Computed values

Within a collision-limit estimate on CCSD(T)//PBE0-D3(BJ) with Lindemann falloff, the gas-phase reaction NiCl2 → NiCl + Cl (remark: not checked against measurements; the program warned about an electronic state; a large T1 diagnostic) is found to have a log10 of an upper bound on the rate constant in s⁻¹ (300 °C, in 100 Pa of N2) of -23.7.